Calculated properties

crystal  symmetry  system  functional  calculated energy gap between occupied and unoccupied states [eV]
YSc4N5  C2/m  carbon substitutional on nitrogen (next to 6 Sc), sublattice concentration 1/15  WC  0.000